Simulation summary

- amorphous-phase InGaZnO4, In atom (bonded to 5 O at 2.06 to 2.28 Å), quenched, defect-free, sample ID 2: LAK on r2SCAN geometries (remark: such values missed their lab check, which had only other elements; a learned potential made the glass; the sign means little, as η is near 1) ¹¹⁵In quadrupolar coupling constant C_Q 181 MHz
- bare W(110), reaction Hf(NMe2)4 → Hf(NMe2)3* + NMe2* (Hf(NMe2)4 = tetrakis(dimethylamido)hafnium) at a full inhibitor layer of 1,3-dimethylimidazol-2-ylidene (bound by IMe → C5H7N2* + ½ H2; 3.4 per nm²), less one molecule per cell,, 1.48 nm² cell: r2SCAN+rVV10 transition-state Hf–N distance (reacting atoms) 2.75 Å, transition-state N–W distance (reacting atoms) 2.71 Å
- an isolated pair of neutral Li and Na atoms, lowest electronic state found, relative to the separate atoms: scalar-relativistic MP2 (remark: not checked against measurements) pair interaction energy at an interatomic distance of 0.6 Å 79.02 eV, pair interaction energy at an interatomic distance of 0.7 Å 47.66 eV, pair interaction energy at an interatomic distance of 0.8 Å 29.21 eV, pair interaction energy at an interatomic distance of 0.9 Å 18.39 eV, pair interaction energy at an interatomic distance of 1 Å 11.99 eV, pair interaction energy at an interatomic distance of 1.1 Å 8.145 eV
- free-standing Hf0.5Zr0.5O2 slab (parent phase: monoclinic P21/c, orientation: (111), cation layers: 3), alternating Hf/Zr layers, 4 substitution(s) of 2 F for one O per 49 Å² cell on each side: r2SCAN+rVV10 (remark: not checked against measurements) average Bader charge per cation in cation layer 1 from each surface, both sides averaged 2.75 e, average Bader charge per cation in cation layer 2 from each surface, both sides averaged 2.66 e
- Sc1 Si1 (space group Cmcm), scandium-on-silicon-site plus silicon monovacancy pair: RPBE (remark: the same calculation in r2SCAN missed its lab check on diffusion in compounds) activation energy for c-axis migration, measured from the lowest-lying metastable configuration on the path 0.75 eV
- elementary step TaBr5* + AlH2* → TaBr4* + AlH2Br* on Al-terminated Al3Ta(110): harmonic transition-state theory on RPBE//rev-vdW-DF2 (remark: only an estimate, as no saddle converged) log10(k_f/s⁻¹) at 200 °C, per site at unit coverages 11.7, log10(k_f/s⁻¹) at 300 °C, per site at unit coverages 11.9, log10(k_f/s⁻¹) at 400 °C, per site at unit coverages 11.9, log10 of the reverse reaction rate per site in s⁻¹ at unit coverages and 300 °C -2.2
- zinc-blende ZnTe, F on the Te site: r2SCAN+rVV10 distance between F and its nearest neighbor Zn in the +1 charge state 2.00 Å, off-center distance of the F dopant, charge state +1 0.85 Å
- cubic ZnSe, Mg on the Zn site, neutral charge state, defect density 1×10²⁰ cm⁻³: r2SCAN + T-matrix and Boltzmann transport (remark: this method missed its lab check) k_L (T = 300 K, boundary scattering length 20 nm) 4.02 W/(m·K), k_L (T = 300 K, boundary scattering length 100 nm) 7.89 W/(m·K), k_L (T = 300 K, boundary scattering length 1000 nm) 13.0 W/(m·K)